Computed values

## AlSr2O3Cl (P4/nmm, no. 129)
r2SCAN + spin-orbit coupling results
spin-splitting energy ΔE (VB): 0.00 meV
α (VB spin splitting): 0.00 eV Å
spin splitting of the conduction band: 0.00 meV
spin-splitting coefficient αCB: 0.00 eV Å

## rubidium strontium thorium selenide (Rb2SrThSe4) (P2/m, no. 10)
r2SCAN+rVV10 results
number of 4p electrons per rubidium atom in filled states: 6.0
band center ε_4p − E_VBM of occupied Rb states: -10.26 eV
number of 6d electrons per thorium atom in filled states: 2.3
number of 5f electrons per thorium atom in filled states: 0.6
band center ε_5f − E_VBM of occupied Th states: -0.81 eV
number of 4p electrons per selenium atom in filled states: 5.0